Simulation summary

| crystal | symmetry | theory | RI (long-wavelength limit) | electronic part of the relative permittivity (εel) | refractive index at 589 nm | birefringence Δn at long wavelengths | birefringence at 589 nm | energy at which direct absorption first reaches 1 per micrometre [eV] |
|---|---|---|---|---|---|---|---|---|
| orthorhombic Sr₃MgSiN₄ | Pnna, orthorhombic | r²SCAN shifted to the HSE06 gap | 2.21 | 4.87 | 2.31 | 0.024 | 0.038 | 3.24 |